Computed values

SCAN gives ordered ScTe0.5S0.5 [P6_3/mmc] (under biaxial strain of -1.2% in the (0001) plane) a density of states N(E) averaged over approximately E_F ± 0.2 eV of 0.322 states/eV per atom, an energy relative to the unstrained structure of 2.597 meV atom⁻¹ and a mean in-plane stress σ_∥ (positive = tensile) of -1.347 GPa.
DFT-r2SCAN predicts that Mg3Sc4Zr [P4/mmm] has a density of states N(E) averaged over approximately E_F ± 0.2 eV of 0.991 states/eV per atom.
DFT-r2SCAN gives the Cu-Ag-Al compound Cu2Ag2Al [I4/mmm] a density of states N(E) averaged over approximately E_F ± 0.2 eV of 0.241 states/eV per atom, an intraband plasma frequency ω_p (isotropic average) of 7.317 eV, an in-plane Drude plasma frequency of 7.482 eV, an ω_p ∥ c of 6.975 eV, a ρ_0λ averaged over transport directions of 10.52 10⁻¹⁶ Ω m² and a resistivity–mean free path product in the basal plane of 9.654 10⁻¹⁶ Ω m².
r2SCAN+D3(BJ) gives TaV3N4 (tantalum vanadium nitride) [Cmm2] a density of states N(E) averaged over approximately E_F ± 0.2 eV of 0.090 states/eV per atom.
DFT-r2SCAN predicts that ditungsten nitride [P6_3/mmc] (under biaxial strain of +3% in the (10-10) plane) has a density of states N(E) averaged over approximately E_F ± 0.2 eV of 0.552 states/eV per atom, an energy relative to the unstrained structure of 38.79 meV atom⁻¹ and a mean in-plane stress σ_∥ (positive = tensile) of 15.69 GPa.
DFT-HSE06 predicts that the Mn-Pd compound MnPd8 [I4/mmm] has a density of states N(E) averaged over approximately E_F ± 0.2 eV of 0.464 states/eV per atom, a spin polarisation in the vicinity of the Fermi level of -57.93 % and a largest on-site spin moment of 4.440 Bohr magnetons.
DFT (LDA) predicts that the Ti-Nb-Ni compound Ti3NbNi2 [P4/mmm] has a density of states N(E) averaged over approximately E_F ± 0.2 eV of 1.284 states/eV per atom.
DFT-HSE06 predicts that La2AuAl7 [P-4m2] (on the lattice of Sr2AuAl7) (remark: doubtful) has a density of states N(E) averaged over approximately E_F ± 0.2 eV of 0.237 states/eV per atom.